Simulation summary

Compound; Symmetry; Case; Functional; Remark; Result
clean m-HfO₂(001); -; "N atom (bonded to 2 C and Hf, and to Hf of the surface; N-C 1.47 Å, N-Hf 2.29 Å, N-surface Hf 2.22 Å) of intact adsorbed HfCp(NMe2)3, coverage 0.95 per nm²"; PBEsol ΔSCF on r2SCAN+rVV10 geometries; "its lab check passed, but had no case like this; the surface is metastable, as it has a lower form; partly dissociated, with a bond stretched by over 18%; a bond of the surface opens"; E_B(N 1s) (adsorbate-free surface E_vac = 0, calibrated to one experimental line) 403.40 eV
pristine Mo(110); -; C atom (bonded to 3 H and Pt) of intact adsorbed Pt(MeCp)Me3, coverage 0.89 per nm²; r2SCAN ΔSCF on r2SCAN+rVV10 geometries; "not checked against measurements; partly dissociated, with a bond stretched by over 18%"; "C 1s XPS chemical shift vs. C bonded to 3 H and Pt in gas-phase (MeCp)PtMe3 (adsorbate-free surface work function added) -1.04 eV; initial-state part of the C 1s shift (relative to C bonded to 3 H and Pt in gaseous Pt(MeCp)Me3, after adding the adsorbate-free surface's work function) 1.13 eV"
GaSe-type Ga₂SeTe bilayer in AbbA BccB stacking with the layers facing each other through their Te planes, each layer Te-Ga-Ga-Se from the interface outward; -; sites lettered from the bottom, anions in capitals; rev-vdW-DF2; "not checked against measurements; sensitive to the choice of valence shells"; interlayer spacing d (between the facing atomic planes) 3.464 Å
gas-phase silylation reaction Sn(N(CH₃)₂)4 + SiH₄ → Sn(N(CH₃)₂)3(SiH₃) + HN(CH₃)₂; -; -; ωB97X-D3(BJ); -; "Sn-Si bond length in the first product (bond formed by the reaction) 2.54 Å; MBO(Sn–Si) for the new bond in the first product 0.92; Hirshfeld charge q(Sn) in the first product 0.52 e; H-N distance (new bond, second product) 1.01 Å; Mayer bond order of the new H-N bond in the second product 0.98"
SiH₃ on F/Rh(111) at an F precoverage of 11.9 atoms/nm²; -; 1.01 nm² cell; RPBE//rev-vdW-DF2; "the same calculation in rev-vdW-DF2 missed its lab check on clean surfaces; an adsorbed state may be short-lived"; formation energy with SiH₄(g) and H₂(g) as reference states 0.46 eV
TiSi2; Fddd; free-standing 3.09 nm thick (010) film, with a the shortest axis and c the longest, 45 atomic layers, both faces Si-terminated and cut 0.72 Å above the next Ti layer, 300 K, current along [100], by projection on atomic spheres; DFT (r2SCAN); -; "G_layer/G_total (ballistic, layer 43 from the top, Si) 0.7 %; G_layer/G_total (ballistic, layer 44 from the top, Ti) 8.9 %; G_layer/G_total (ballistic, layer 45 from the top, Si) 1.4 %"
(001)-oriented anatase TiO₂ after surface hydroxylation (4.7 × 10¹⁴ terminal OH groups/cm²); -; "Si atom (in C7H20NSi, which has no bond to the surface; bonded to 3 C and N) of reacted SiMe3(NEt2) (turned into C7H20NSi (with H from the slab, with no bond to the surface)), coverage 0.78 per nm²"; r2SCAN ΔSCF on r2SCAN+rVV10 geometries; "not checked against measurements; the real surface's full reconstruction is left out; other products may be lower"; "core-level Si 2p3/2 binding-energy shift (relative to Si bonded to N and 3 C in gaseous SiMe3(NEt2)) 1.53 eV; initial-state part of the Si 2p3/2 shift (relative to Si bonded to N and 3 C in gaseous SiMe3(NEt2)) 2.43 eV; final-state (screening) part of the Si 2p3/2 shift (relative to Si bonded to N and 3 C in gaseous SiMe3(NEt2)) -0.90 eV"
α-cristobalite SiO2(101) with 4.9 single silanols per nm²; -; "reaction O-Si(SiCl3)Cl(OH)* + H2O → O-Si(SiCl3)(OH)2* + HCl (co-reactant's ligand exchange; following O-H* + Si2Cl6 → O-Si(SiCl3)Cl2* + HCl and then O-Si(SiCl3)Cl2* + H2O → O-Si(SiCl3)Cl(OH)* + HCl; the grafted Si is bonded to one O of the surface; SiCl3 = trichlorosilyl), 1.63 nm² cell"; r2SCAN+rVV10; -; "saddle-point distance R(Si···O) of the bond formed in the reaction 1.73 Å; saddle-point distance R(H···O) of the bond formed in the reaction 1.37 Å; saddle-point distance R(H···Cl) of the bond formed in the reaction 1.84 Å; interatomic O-H distance at the TS for the shorter of two bonds that break 1.04 Å; interatomic O-H distance at the TS for the longer of two bonds that break 1.08 Å; TS bond length of the scissile Si-Cl bond 2.89 Å"
PtAl₂; #225; substrate-free layer, 0.49 nm thick, parallel to the (100) plane, 3 atomic layers, both faces Al-terminated; DFT (r2SCAN); "this method missed its lab check on elements' work functions; may not be converged in k-points"; WF 4.33 eV
clean AlSb(110) surface; -; "reaction SiH4(g) → SiH3* + H* (dissociative adsorption; SiH3 goes to the Sb atom and H to the Al atom) at two bonded surface atoms (bare Al and bare Sb), 1.61 nm² cell"; RPBE//r2SCAN+rVV10; not checked against measurements; "E_ads before reaction (negative = bound) 0.04 eV; E(product) − E(separated reactants) -0.06 eV"
NiSi2; Fm-3m; Sn on Si's site; DFT (r2SCAN); -; "Bader charge on Sn 0.56 e; Sn site moment, m(Sn) 0 μ_B; shortest Sn-Ni interatomic distance 2.46 Å; shortest Sn-Si interatomic distance 2.76 Å"
beta-Ga2O3; C2/m; C on O's site next to interstitial Li, charge 0, spin 1/2, on the O site with 4 Ga at a mean 2.01 Å, about C1 symmetry, nucleus: O with 3 Ga at 1.84 to 1.96 Å, 3.03 Å from the atom with the most spin; PBEsol on HSE06 geometries; this charge is never the stable one; "a_iso(¹⁷O) -19.2 MHz; anisotropic ¹⁷O hyperfine coupling constant b (A∥ = a + 2b) -5.12 MHz; ¹⁷O NQCC 6.65 MHz; Voronoi spin population of the atom 0.032 electrons"
CH₃ adsorbed on Ru(0001) precovered with p-cymene at 0.6 molecules per nm²; -; 1.59 nm² cell, cymene: p-cymene; RPBE//rev-vdW-DF2; the same calculation in rev-vdW-DF2 missed its lab check on clean surfaces; adsorption energy ΔE_ads (exothermic negative) -1.62 eV
amorphous Al2La; -; melt-quenched; LDA on PBEsol geometries; a learned potential made the glass; "total DOS per atom at the Fermi energy 0.66 states/(eV atom); energy above the Fd-3m crystal 0.234 eV/atom"
wurtzite GaN with Li on 12.5% of the cation sites and Si on 25% of the cation sites; -; stress-free, one quasi-random Ga30Si12Li6N48 cell, uniform polarization reversal through the layered hexagonal structure; DFT (PBEsol); not checked against measurements; "ferroelectric switching barrier 378.4 meV per formula unit; relative energy of the reversed state (initial state = 0, dopants not redistributed) 0.7 meV per formula unit; spontaneous polarization P_s (half the switched charge along c) 139.6 μC/cm²"
diamond cubic Si; -; Au_Si-Naᵢ associate, net spin 0 μB at charge 0 and 1 μB at charge -1, in a metastable form at charge 0; HISS; "the spin is unsure; a lower electronic state was found; such values missed their lab check"; luminescence band width at 0 K for capture of an electron by the defect with charge 0 0.09 eV
aqueous cleavage of the Ge-Ge bond of Ge(OGeH3)3-GeH3 (a cluster model of germanium under its native oxide) by HF; -; 3 further explicit waters, etchant at 1 mol/L, associative path; B3LYP-D4/C-PCM; "this method missed its lab check; ωB97M-V's barriers for Ge and SiGe are far above those from measured etch rates"; free energy difference at 25 °C between the two points that fix the ωB97M-V barrier (upper minus lower) 166.3 kJ/mol
Si₄₆N₃₂C₂₆H₂₈ model of a-SiCN:H at 21 at% H; -; reaction Si-H + HBr → Si-Br + H2 of one molecule with one Si-H bond, at one 1.5 Å bond picked as typical, with the attacked Si bonded to H at 1.50, C at 1.82, C at 1.84 and C at 1.88 Å, and the leaving H to 1 Si; PBE0-D3(BJ) on r2SCAN+rVV10 geometries; "the same calculation in r2SCAN+rVV10 missed its lab check on reaction energies; the glass is a bond-switching model; this glass's gap and easiest reactions may be those of defects"; reaction energy (relative to the gas-phase molecule and pristine glass, by-product in the gas phase, negative if exothermic) -0.61 eV
atomic S on the Ni-terminated δ-Ni2Si(100) surface; -; axes b < a < c, 1.9 S atoms/nm², most stable site; rev-vdW-DF2; -; "vibrational wavenumber of S in the frozen host (lowest of its three modes) 104 cm^-1; frequency ν of the second stiffest of the three localized S modes with the host held fixed 274 cm^-1; highest of the three vibrational frequencies of S (host atoms fixed) 277 cm^-1"
Pb2ZrTiO6; R3m; Au on Ti's site; r2SCAN with HSE06 band edges; "spin-orbit coupling matters here, and is left out; less sure for a partly filled d or f shell; a charge may not be stable; the host's gap is unsure"; "trap level E_t − E_v (0/+1) 1.47 eV; donor ionization energy (0/+1) 2.41 eV; acceptor ionization energy (-1/0) 1.47 eV; trap depth E_c − E_t (-1/0) 2.41 eV"
pristine Ta(110); -; ordered monolayer of the carboxylic acid C12H22O2 (R-COOH → RCOO* + ½ H2, R = undec-10-enyl); rev-vdW-DF2; "this kind of calculation missed its lab check; at one density or more, a carboxylate has bent over, and binds through its carbon too"; surface density that minimises the energy per adsorbed molecule (3.72, 4.35 and 5.21 compared) 3.72 molecules/nm²
amorphous gallium zinc oxide with an atomic Ga:Zn ratio of 1:5; -; "O atom (bonded to 4 Zn; 2.71 Å from the defect) at an O vacancy (charge 0; the missing O was bonded to 1 Ga and 3 Zn; nearest metals Ga at 1.6 Å, Zn at 1.7 Å, Zn at 2.6 Å, Zn at 2.8 Å and Ga at 3.2 Å)"; HSE06 on r2SCAN geometries; "such values missed their lab check; a learned potential made the glass; the sign means little, as η is near 1"; ¹⁷O quadrupolar coupling constant C_Q 3.10 MHz
clean, dimer-reconstructed Si₀.₅Ge₀.₅(100) with buckled dimers in a p(2×2) cell; -; "etch step (*Ge)2(*SiF)GeF → the surface without it + GeF2(g) (GeF2 leaving, with its neighbour's F; once the site has reacted with 1 F2), 1.22 nm² cell"; RPBE//r2SCAN+rVV10; "not checked against measurements; one random arrangement of the alloy; other bonds change too"; reaction energy (to the separated products, at the best site found) 3.21 eV
layered hexagonal AlN alloyed with Be and Sn (4.17% and 4.17% of the cation sublattice, respectively), flat layers imposed; -; stress-free, one quasi-random Al44Be2Sn2N48 cell; r2SCAN+rVV10; -; "volume per cation 19.64 Å³; c/a axial ratio 1.276"
tungsten vacancy near the interface of amorphous HfO₂ on monolayer WS₂; -; 3.1 Å into the monolayer WS2 from interface 2, at a site bonded to 6 S; HSE06+D3(BJ); "one site in one model; a metastable level; the carrier is trapped on other atoms nearby; not converged with the cell's size; this method missed its lab check; includes rebonding"; "ε_vert(+1 → 0) − E_VBM(monolayer WS₂) 1.35 eV; Franck-Condon shift in the final state of the +1 → 0 charge transition 0.64 eV; ε_vert(0 → +1) − E_VBM(monolayer WS₂) -0.33 eV; Franck-Condon shift in the final state of the 0 → +1 charge transition 1.03 eV; mass-weighted atomic displacement on charge capture or emission, ΔQ (+1/0) 13.5 amu^½ Å"
quartz-type GeO₂; -; Al_Ge-N_O associate, charge +1, spin 1/2, about C1 symmetry, nucleus: N with 1 O at 1.33 Å, 1 Ge at 1.92 Å and 1 Al at 1.94 Å, part of the defect and with the most spin; r2SCAN on HSE06 geometries; -; "¹⁴N NQCC 4.76 MHz; Voronoi spin population of the atom 0.662 electrons"
fluorinated monoclinic ZrO₂(001), with 7.5 bridging F per nm², after replacing 5.6 O per nm² by 2 F each; -; 1.07 nm² cell; rev-vdW-DF2//r2SCAN+rVV10; -; ΔE_vac vs. the unmodified surface (referenced to the potential deep in the slab) 1.13 eV
GaN(10-10), with one NH2 on each top Ga and one H on each top N; -; Mo atom (bonded to 2 O and 2 Cl, and to 2 N of the surface) of intact adsorbed MoO2Cl2, coverage 1.01 per nm²; PBEsol ΔSCF on r2SCAN+rVV10 geometries; "not checked against measurements; less sure, as electrons probably drifted into a level that the hole pulls down; less sure for a transition metal in a compound"; chemical shift of the molybdenum 3d5/2 binding energy relative to Mo with 2 O and 2 Cl neighbours in MoO₂Cl₂ vapour -3.47 eV
wurtzite AlN; P63mc; B on Al's site next to Sc on Al's site, charge -1, spin 1/2, about C1 symmetry, nucleus: N with 1 B at 1.55 Å, 2 Al at 1.91 to 1.93 Å and 1 Sc at 2.11 Å, 2.11 Å from the atom with the most spin; r2SCAN on HSE06 geometries; in a test radical the isotropic part was over 25% off the all-electron value; "isotropic hyperfine parameter A_iso of ¹⁴N 28.6 MHz; ¹⁴N anisotropic hyperfine constant b (A∥ = a + 2b) 1.68 MHz"
zinc-blende ZnS; -; point defect N_S, net spin 0 μB at charge +1 and 1 μB at charge 0; DFT (r2SCAN); "it has rearranged away from the named sites; one charge would lose its carrier to a band; from an extrapolated curve; such values missed their lab check"; relaxation energy in charge state +1, from the equilibrium geometry of charge state 0 0.41 eV
Hf₀.₇₅Zr₀.₂₅O₂ (polar orthorhombic Pca2₁) doped with Ba on 6.25% of the cation sublattice and charge-balanced by vacancies on 3.12% of O sites; -; stress-free, one quasi-random Hf23Zr7Ba2O62 cell, single domain, axis 1 the long one and 3 along the polarization as counted from fluorite; DFT (PBEsol); not checked against measurements; "piezoelectric coefficient e33 -1.48 C/m2; piezoelectric coefficient e31 -1.50 C/m2; piezoelectric coefficient e32 -1.82 C/m2; piezoelectric coefficient e15 -0.31 C/m2; piezoelectric coefficient e24 0.51 C/m2"
Co(Me-amd)2 adsorbed on Co/Si-terminated CoSi(100) precovered with 14.1 Si per nm²; -; 1.56 nm² cell, Me-amd: N,N'-dimethylacetamidinate; optB88-vdW//rev-vdW-DF2; "the same calculation in rev-vdW-DF2 missed its lab check on clean surfaces; the surface itself rearranges; the clean surface was searched harder than the layer"; change in adsorption energy relative to the clean surface (positive = weaker binding) 0.71 eV